{"formula": "ordered Sc₀.₅Al₀.₅N", "sg": "I4₁/amd, No. 141", "case": "pressurized to 8 GPa", "xc": "HSE06", "theoretical smallest direct gap [eV]": 2.174}
{"formula": "Ga2S2Se", "sg": "I41md", "xc": "r²SCAN+D4", "theoretical smallest direct gap [eV]": 2.921}